First-principles data

Calculations on W-doped β-Ga2O3 (C2/m, 2.5% of Ga sites substituted, 9.5×10²⁰ cm⁻³) (neutral dopant in a periodic supercell, site coordinated by 6 O, undoped r2SCAN lattice parameters, without SOC) with r2SCAN (remark: not checked against measurements; dopant states pin the Fermi level, so the carrier count is an estimate) yield a mean energy of the minority-spin W d level in the conduction band (above the valence band edge) of 5.89 eV, a bottom of the minority-spin W d level in the conduction band (above the valence band edge) of 5.43 eV, a top of the minority-spin W d level in the conduction band (above the valence band edge) of 6.26 eV, an occupied fraction of the W d-derived minority-spin level inside the conduction band of 0.0 % and a share on W of the minority-spin W d level in the conduction band of 56 %. With LAK on r2SCAN geometries, we obtain for rhombohedral (R3m) InGaZnO4 in which 6.25% of the In is replaced by W ([W] = 7.7×10²⁰ cm⁻³) (crystal with Ga and Zn in separate layers, periodic array of neutral dopants, at the undoped r2SCAN lattice, site symmetry 3m, no spin-orbit coupling) (remark: not checked against measurements; its carriers are neither clearly free nor bound) a mean energy of the minority-spin W d level in the conduction band (above the valence band edge) of 5.27 eV, a bottom of the minority-spin W d level in the conduction band (above the valence band edge) of 5.03 eV, a top of the minority-spin W d level in the conduction band (above the valence band edge) of 5.95 eV, an occupied fraction of the W d-derived minority-spin level inside the conduction band of 0.0 % and a share on W of the minority-spin W d level in the conduction band of 43 %. With TASK on r2SCAN geometries, we obtain for InGaZnO4 (R3m) containing 3.1×10²¹ cm⁻³ of W_Zn defects (25% of Zn sites) (crystalline, separate Ga and Zn layers, periodic dopants (q = 0, site sym. m), undoped r2SCAN cell, w/o SOC) (remark: not checked against measurements; another form is close in energy, and other methods may prefer it; its carriers are neither clearly free nor bound; the valence band edge is ill-defined) a mean energy of the minority-spin W d level in the conduction band (above the valence band edge) of 6.15 eV, a bottom of the minority-spin W d level in the conduction band (above the valence band edge) of 5.47 eV, a top of the minority-spin W d level in the conduction band (above the valence band edge) of 6.87 eV, an occupied fraction of the W d-derived minority-spin level inside the conduction band of 0.0 % and a share on W of the minority-spin W d level in the conduction band of 54 %. Calculations on SnO2 (P42/mnm) heavily doped with W to 1.1×10²¹ cm⁻³ (4.17% substitution of Sn) (neutral dopants in a periodic supercell, undoped r2SCAN lattice parameters, without SOC) with LAK on r2SCAN geometries (remark: not checked against measurements; dopant states pin the Fermi level, so the carrier count is an estimate) yield a mean energy of the minority-spin W d level in the conduction band (above the valence band edge) of 4.33 eV, a bottom of the minority-spin W d level in the conduction band (above the valence band edge) of 4.04 eV, a top of the minority-spin W d level in the conduction band (above the valence band edge) of 4.73 eV, an occupied fraction of the W d-derived minority-spin level inside the conduction band of 0.0 % and a share on W of the minority-spin W d level in the conduction band of 66 %.